Calculated properties

According to DFT-PBEsol, a neutral Hf monovacancy ($\mathrm{V_{Hf}}$) in Ca$_3$Hf$_2$ZrAs$_6$ (calcium hafnium zirconium arsenide) (space group C2/m, #12) (36-atom supercell, elemental reference states) has an energy of formation of 5.6 eV.